First-principles data

Compound, Symmetry, Method, Result, observed
SrPbTe2, R-3m, r²SCAN, volume per atom 36.5 Å^3/atom, -
NiK₂BrCl₄, #123, r2SCAN+U+rVV10, formation energy from the elements -1.36 eV per atom, -
chalcopyrite InLiTe₂, -, r²SCAN, calculated smallest direct gap 1.91 eV, "band gap = 1.5 eV (tetragonal, direct)"
Mn3Cl8, R-3m, r2SCAN+rVV10, ρ_calc 2.88 g/cm^3; atomization energy per atom 3.22 eV per atom; Fermi-level density of states 0.569 per eV per atom, -